r²SCAN predicts that the 99Ru nuclear gamma resonance (NGR) spectrum of La2Co3RuSi4 [P-4m2] has a Ru isomer shift relative to Ru metal of -0.19 mm/s, a quadrupolar coupling constant at the Ru nucleus of 0.16 mm/s, an electric field gradient Vzz at Ru of 2.10 ×10²¹ V/m² and a Ru-site field-gradient asymmetry parameter of 0.00.
r²SCAN predicts that the 99Ru nuclear gamma resonance (NGR) spectrum of BaPdRuO6 [P312] has a Ru isomer shift relative to Ru metal of 0.26 mm/s, a quadrupolar coupling constant at the Ru nucleus of 0.47 mm/s, an electric field gradient Vzz at Ru of 6.12 ×10²¹ V/m² and a Ru-site field-gradient asymmetry parameter of 0.76.
r²SCAN gives the 99Ru nuclear gamma resonance (NGR) spectrum of Y2ZrRu [Imm2] a Ru isomer shift relative to Ru metal of 0.05 mm/s, a quadrupolar coupling constant at the Ru nucleus of -0.88 mm/s, an electric field gradient Vzz at Ru of -11.3 ×10²¹ V/m² and a Ru-site field-gradient asymmetry parameter of 0.52.
r²SCAN+rVV10 predicts that the 99Ru nuclear gamma resonance (NGR) spectrum of ruthenium(III) bromide (RuBr3) [P6_3/mcm] has a Ru isomer shift relative to Ru metal of -0.68 mm/s, a quadrupolar coupling constant at the Ru nucleus of 0.70 mm/s, an electric field gradient Vzz at Ru of 8.97 ×10²¹ V/m² and a Ru-site field-gradient asymmetry parameter of 0.00.
r²SCAN predicts that the 99Ru nuclear gamma resonance (NGR) spectrum of Sr3Cu2RuO9 [P-3m1] has a Ru isomer shift relative to Ru metal of 0.26 mm/s, a quadrupolar coupling constant at the Ru nucleus of 0.06 mm/s, an electric field gradient Vzz at Ru of 0.77 ×10²¹ V/m² and a Ru-site field-gradient asymmetry parameter of 0.00.
r²SCAN predicts that the 99Ru Mössbauer spectrum of ScRuPtAl [Pmmm] has a Ru isomer shift relative to Ru metal of -0.44 mm/s, a quadrupolar coupling constant at the Ru nucleus of 0.38 mm/s, an electric field gradient Vzz at Ru of 4.92 ×10²¹ V/m² and a Ru-site field-gradient asymmetry parameter of 0.90.
r²SCAN gives the 99Ru Mössbauer spectrum of RuPd3As2 [Ibam] a Ru isomer shift relative to Ru metal of -0.51 mm/s, a quadrupolar coupling constant at the Ru nucleus of -0.20 mm/s, an electric field gradient Vzz at Ru of -2.57 ×10²¹ V/m² and a Ru-site field-gradient asymmetry parameter of 0.16.
r²SCAN gives the 99Ru nuclear gamma resonance (NGR) spectrum of Ru4Ir5 [I4/mmm] a Ru isomer shift relative to Ru metal of -0.08 mm/s, a quadrupolar coupling constant at the Ru nucleus of -0.03 mm/s, an electric field gradient Vzz at Ru of -0.43 ×10²¹ V/m² and a Ru-site field-gradient asymmetry parameter of 0.75.
r²SCAN predicts that the 99Ru nuclear gamma resonance (NGR) spectrum of Fe2RuSi [Pmmm] has a Ru isomer shift relative to Ru metal of -0.24 mm/s, a quadrupolar coupling constant at the Ru nucleus of -0.25 mm/s, an electric field gradient Vzz at Ru of -3.19 ×10²¹ V/m² and a Ru-site field-gradient asymmetry parameter of 0.04.
r²SCAN predicts that the 99Ru nuclear gamma resonance (NGR) spectrum of Sc2Co3Ru [P6_3/mmc] has a Ru isomer shift relative to Ru metal of 0.14 mm/s, a quadrupolar coupling constant at the Ru nucleus of -0.50 mm/s, an electric field gradient Vzz at Ru of -6.42 ×10²¹ V/m² and a Ru-site field-gradient asymmetry parameter of 0.00.
r²SCAN predicts that the 99Ru nuclear gamma resonance (NGR) spectrum of SrBiCoRuO6 [Pc] has a Ru isomer shift relative to Ru metal of -0.03 mm/s, a quadrupolar coupling constant at the Ru nucleus of 0.09 mm/s, an electric field gradient Vzz at Ru of 1.19 ×10²¹ V/m² and a Ru-site field-gradient asymmetry parameter of 0.92.
r²SCAN predicts that the 99Ru Mössbauer spectrum of LaEuRu4Si4 [P4/mmm] has a Ru isomer shift relative to Ru metal of -0.30 mm/s, a quadrupolar coupling constant at the Ru nucleus of 0.53 mm/s, an electric field gradient Vzz at Ru of 6.83 ×10²¹ V/m² and a Ru-site field-gradient asymmetry parameter of 0.07.
r²SCAN gives the 99Ru Mössbauer spectrum of Fe2CoRuP2 [Pmc21] a Ru isomer shift relative to Ru metal of -0.61 mm/s, a quadrupolar coupling constant at the Ru nucleus of 0.39 mm/s, an electric field gradient Vzz at Ru of 5.08 ×10²¹ V/m² and a Ru-site field-gradient asymmetry parameter of 0.60.
r²SCAN gives the 99Ru nuclear gamma resonance (NGR) spectrum of CoRuP [F-43m] a Ru isomer shift relative to Ru metal of -0.31 mm/s, a quadrupolar coupling constant at the Ru nucleus of -0.09 mm/s, an electric field gradient Vzz at Ru of -1.13 ×10²¹ V/m² and a Ru-site field-gradient asymmetry parameter of 0.03.
r²SCAN predicts that the 99Ru nuclear gamma resonance (NGR) spectrum of Mg12RuIn6 [R-3] has a Ru isomer shift relative to Ru metal of -0.71 mm/s, a quadrupolar coupling constant at the Ru nucleus of -0.21 mm/s, an electric field gradient Vzz at Ru of -2.65 ×10²¹ V/m² and a Ru-site field-gradient asymmetry parameter of 0.00.
r²SCAN gives the 99Ru nuclear gamma resonance (NGR) spectrum of Y2RuSi [P2_1/m] a Ru isomer shift relative to Ru metal of -0.02 mm/s, a quadrupolar coupling constant at the Ru nucleus of -0.79 mm/s, an electric field gradient Vzz at Ru of -10.2 ×10²¹ V/m² and a Ru-site field-gradient asymmetry parameter of 0.65.